{"compound": "ZrSi5N8", "space_group": "Pm, monoclinic", "method": "PBE", "harmonic average of the effective mass of holes over crystal directions [m0]": 1.211}
{"compound": "layered perovskite Sr2TiO4", "method": "r²SCAN", "harmonic average of the effective mass of holes over crystal directions [m0]": 1.500}
{"compound": "ordered Sc0.75In0.25N", "space_group": "C2/m, monoclinic", "system": "under biaxial strain of -1.5% in the (001) plane", "method": "PBE", "harmonic average of the effective mass of holes over crystal directions [m0]": 0.631, "elastic strain energy [meV per atom]": 6.959, "mean in-plane stress (negative in compression) [GPa]": -6.293}
{"compound": "In3AlGa2N6", "space_group": "P31m, trigonal", "system": "under uniaxial strain of +3% in the [0001] direction", "method": "PBEsol", "harmonic average of the effective mass of holes over crystal directions [m0]": 0.178, "elastic strain energy [meV per atom]": 9.942, "uniaxial stress σ (positive in tension) [GPa]": 8.121}